Calculated properties

compound  space group  functional  unit cell dimension a [Å]  b [Å]  length of lattice vector c [Å]  crystal density [g/cm^3]  nearest-neighbor distance averaged over all atoms [Å]  minimum first-shell distance around Hf [Å]
Ti2HfCN2  Imm2  DFT (PBEsol)  3.080  4.335  9.245  8.455  2.135  2.168